## molybdenite (MoS₂) (P6₃/mmc), phosphorus dopant on a sulfur site adjacent to a hydrogen interstitial (P_{S}–Hᵢ), 2H polytype, at the measured lattice, charge 0, C3v symmetry, local vibrational mode: the highest of 2, mainly a stretch of P-H
r2SCAN results
harmonic wavenumber: 2483 cm-1
harmonic wavenumber (D in place of the defect's H): 1784 cm-1

## gas-phase dissociative ionization e⁻ + AsH2(NHtBu) → AsH2⁺ + NHtBu + 2 e⁻
B2GP-PLYP-D3(BJ)//ωB97X-D3(BJ) results
remark: not checked against measurements
thermochemical threshold energy at 0 K: 11.86 eV

## Hf₀.₅Zr₀.₅O₂:(La,Ta) in the polar Pca2₁ phase, on 6.25% and 6.25% of cation sites respectively, stress-free, one quasi-random Hf14Zr14La2Ta2O64 cell, single domain, axis 1 the long one and 3 along the polarization as counted from fluorite
HSE06 results
remark: not checked against measurements
piezoelectric constant d33: -2.0 pm/V
piezoelectric constant d31: -6.0 pm/V
piezoelectric constant d32: -1.4 pm/V
piezoelectric constant d15: -4.6 pm/V
piezoelectric constant d24: 6.7 pm/V
piezoelectric constant d33,f of a clamped film (along c): -3.99 pm/V

## BPSG (Si₂₈B₆P₄O₇₅ model, Si:B:P = 14:3:2), reaction Si-O + NH3 → Si-NH2 + H-O of one molecule with one Si-O bond, at one 1.65 Å bond picked for a low product, with the attacked Si bonded to 4 O, and the leaving O to 1 P and 1 Si at an angle of 137° to the bond
PBE0-D3(BJ) on r2SCAN+rVV10 geometries results
remark: not checked against measurements; the glass is a bond-switching model
energy of the molecule beside the bond before it reacts (relative to the free gas and the empty glass): -0.30 eV